cubic scandium trialuminide (100) on rhombohedral sodium azide (01-12)
functional: r2SCAN+rVV10 with HSE06 band edges
remark: this method failed a lab check: a barrier's change between two metals on one substrate
electron barrier: 1.28 eV
hole barrier: 3.96 eV

trigonal platinum diselenide (0001) on orthorhombic La₃TaO₇(110)
functional: r2SCAN+rVV10 with HSE06 band edges
remark: this method failed a lab check: a barrier's change between two metals on one substrate
electron barrier: 3.49 eV
hole barrier: 1.44 eV

Pm-3m TbMg(110) on P-4m2 InGaSb2(100) [zincblende (110)]
functional: r2SCAN+rVV10 with HSE06 band edges
remark: this method failed a lab check: a barrier's change between two metals on one substrate; 4f levels left out
electron barrier: -0.14 eV
hole barrier: 0.25 eV

CuPd(110) in contact with B-type pentoxide-structured niobium pentoxide (111)
functional: r2SCAN+rVV10 with HSE06 band edges
electron barrier: 0.72 eV

HfRu on GaN(000-1)
functional: r2SCAN with HSE06 band edges
remark: this method failed its lab check
electron barrier: 1.57 eV
hole barrier: 1.59 eV

cubic praseodymium dihydride (110) on orthorhombic ruthenium diarsenide (010)
functional: r2SCAN+rVV10 with HSE06 band edges
remark: this method failed a lab check: a barrier's change between two metals on one substrate; 4f levels left out
electron barrier: 0.00 eV
hole barrier: 1.00 eV

orthorhombic Pd₇Se₄(010) on tetragonal tellurium dioxide (100)
functional: r2SCAN+rVV10 with HSE06 band edges
remark: this method failed a lab check: a barrier's change between two metals on one substrate
electron barrier: 1.84 eV
hole barrier: 2.28 eV

PtSn contact on gallium nitride (0001)
functional: r2SCAN with HSE06 band edges
remark: this method failed its lab check
electron barrier: 1.12 eV
hole barrier: 2.03 eV